| Formula | Space group | lab value | Theory | Result |
|---|---|---|---|---|
| CaMgSi (calcium magnesium silicide) | F-43m | - | r2SCAN | high-frequency relative permittivity 10.92 |
| CuI | P-3m1 | CuI (F-43m): electronic permittivity = 5.5 (optical dielectric constant) | r2SCAN | high-frequency relative permittivity 5.35 |
| KAlSi2O6 | C2 | KAlSi2O6 (leucite, I41/a): electronic permittivity = 2.27 (above 10^12 Hz) | r2SCAN | high-frequency relative permittivity 2.20; frequency of the lowest-lying optical mode 47 1/cm; maximum zone-center phonon frequency with LO-TO splitting 1216 1/cm; polar coupling factor 1/ε(∞) − 1/ε(0) 0.241 |
| Lu<sub>2</sub>GeTe<sub>4</sub> | Fd-3m | - | r2SCAN | high-frequency relative permittivity 12.59 |
| ScOF (scandium oxyfluoride) | R-3m | - | r2SCAN | high-frequency relative permittivity 3.69 |
| Cs2HfO3 | Cmcm | - | r2SCAN | high-frequency relative permittivity 3.33 |
| LiLuO<sub>2</sub> | R-3m | - | r2SCAN | high-frequency relative permittivity 3.69; frequency of the lowest-lying optical mode 83 1/cm; maximum zone-center phonon frequency with LO-TO splitting 584 1/cm; ν(Li) for oscillation in unison with its own images 277 1/cm |
| Ba<sub>2</sub>La<sub>2</sub>N<sub>3</sub>Br | R-3m | - | r2SCAN | high-frequency relative permittivity 7.09 |